1. o-hafnium oxide (space group Pca2$_1$), Sc$_{Hf}$–Si$_{Hf}$ complex, charge 0, spin 1/2, about C1 symmetry, nucleus: O with 1 Si at 1.86 Å and 2 Hf at 2.09 to 2.21 Å, 2.28 Å from the atom with the most spin: r2SCAN on HSE06 geometries (remark: a lower, rearranged state exists; the electron may be partly the host's own; in a test radical the isotropic part was over 25% off the all-electron value) isotropic ¹⁷O hyperfine coupling a -46.8 MHz, axial ¹⁷O hyperfine coupling b (A∥ = a + 2b) -33.9 MHz
2. sapphire (alumina), Ga$_{Al}$–Zn$_{Al}$ complex, charge 0, spin 1/2, about C1 symmetry, nucleus: O with 4 Al at 1.87 to 2.01 Å, 2.52 Å from the atom with the most spin: HSE06 (remark: HSE06, which gave the structure, may spread the hole too far) isotropic ¹⁷O hyperfine coupling a -14.7 MHz, axial ¹⁷O hyperfine coupling b (A∥ = a + 2b) -18.9 MHz, quadrupole coupling eQVzz/h of ¹⁷O -1.10 MHz, field-gradient asymmetry η 0.74, net spin on the atom (in its Voronoi cell) 0.108 electrons, net s spin on the atom (in its PAW sphere) 0.003 electrons